When the etch step (*Si)(*SiH)SiH2 + H(g) → (*Si)SiH3 + *SiH• (H• breaking the Si-Si chain bond; once the site has reacted with 1 H2) on hydrogen-terminated silicon (110) with one Si-H bond per top-layer atom (supercell cross-section 1.25 nm²) is calculated with RPBE//r2SCAN+rVV10 (remark: r2SCAN+rVV10 missed its lab check on barriers; no saddle was found; other bonds change too; semilocal DFT tends to lower or remove radicals' barriers), the activation energy Ea referenced to the path's starting point is 0.83 eV.

When the reaction O-H* + SiMe3(NHSiMe3) → O-SiMe3* + SiMe3(NH2) (first ligand exchange) on amorphous SiO2 with 4.1 OH per nm² (1.45 nm² cell) is calculated with RPBE//r2SCAN+rVV10 (remark: r2SCAN+rVV10 missed its lab check on barriers; one patch of a glass that a learned potential made), the energy barrier measured from an intermediate is 0.77 eV, the ETS − E(separated reactants) is 0.91 eV, the energy barrier of the reverse surface reaction, from adsorbed products is 0.87 eV and the overall kinetic barrier for reaction and desorption (largest cumulative climb between any state and a later one) is 0.91 eV.